ωB97M-V//ωB97X-D3(BJ) gives the gas-phase dissociative ionization e⁻ + PHCl2 → PHCl⁺ + Cl + 2 e⁻ (remark: not checked against measurements) a thermodynamic energy threshold E_thr at 0 K of 12.34 eV.

B2GP-PLYP-D3(BJ)//ωB97X-D3(BJ) gives the gas-phase dissociative electron attachment e⁻ + InEt3 → InEt2⁻ + C2H5 (remark: not checked against measurements) a thermodynamic energy threshold E_thr at 0 K of 1.13 eV.

PBE0-D3(BJ)//ωB97X-D3(BJ) gives the gas-phase dissociative ionization e⁻ + SbH2Br → SbH2 + Br⁺ + 2 e⁻ (remark: not checked against measurements) a thermodynamic energy threshold E_thr at 0 K of 14.47 eV.

CCSD(T)//ωB97X-D3(BJ) predicts that the process SiH(NSi2H6)(g) + e⁻ → Si(NSi2H6)(g) + H⁺(g) + 2e⁻ (remark: not checked against measurements) has a thermodynamic energy threshold E_thr at 0 K of 16.80 eV.

PBE0-D3(BJ)//ωB97X-D3(BJ) gives the dissociation of an isolated SnBr3I molecule into SnBr3 and I⁻ upon capture of a free electron (remark: not checked against measurements) a thermodynamic energy threshold E_thr at 0 K of -0.64 eV.

PBE0-D3(BJ)//ωB97X-D3(BJ) predicts that the gas-phase dissociative electron attachment e⁻ + GeMe(OH) → Ge(OH)⁻ + CH3 (remark: not checked against measurements) has a thermodynamic energy threshold E_thr at 0 K of 2.06 eV.

B2GP-PLYP-D3(BJ)//ωB97X-D3(BJ) predicts that the gas-phase dissociative ionization e⁻ + Rh(EtCp)(C2H4)2 → Rh(C2H4)2 + EtCp⁺ + 2 e⁻ (remark: not checked against measurements; a ground state's spin is unsure) has a thermodynamic energy threshold E_thr at 0 K of 11.67 eV.

r²SCAN-D4//ωB97X-D3(BJ) predicts that the gas-phase dissociative electron attachment e⁻ + ZrCl4(thf) → ZrCl4⁻ + THF (thf: tetrahydrofuran) (remark: not checked against measurements) has a thermodynamic energy threshold E_thr at 0 K of -0.62 eV.